{"compound": "NbVO5", "space_group": "Pmn21", "method": "r2SCAN+rVV10", "remark": "doubtful: it includes the strain energy of another functional's geometry", "mixing energy relative to V2O5 and Nb2O5 in the Pmmn structure [meV per atom]": 19.04}